## Li3LuCl6 in No. 5
r²SCAN results
G: 13 GPa
E: 32 GPa